1. (100) RhPdGa surface (I4mm, #107), film thickness 11.6 Å: HSE06 DOS within ~0.2 eV of E_F 0.428 states/eV per atom